Calculated properties

PET-MAD-S 1.6 (machine-learned potential) predicts that tetragonal KTlH2Cl4 (I422) has a Voigt–Reuss–Hill shear modulus of 8.02 GPa, a Young's modulus (Voigt–Reuss–Hill average) of 20.94 GPa, a C11 of 31.64 GPa, a C12 of 16.52 GPa, a C13 of 12.33 GPa and a C33 of 21.19 GPa.

GGA-PBEsol predicts that monoclinic Hg3SSeTe (Cm) has a Voigt–Reuss–Hill shear modulus of 14.36 GPa, a Young's modulus (Voigt–Reuss–Hill average) of 39.33 GPa, a Poisson's ratio (Voigt–Reuss–Hill average) of 0.369, a longitudinal wave velocity of the polycrystalline aggregate of 2.957 km/s, a transverse acoustic velocity vT in polycrystalline form of 1.346 km/s and a ΘD (elastic) of 146.5 K.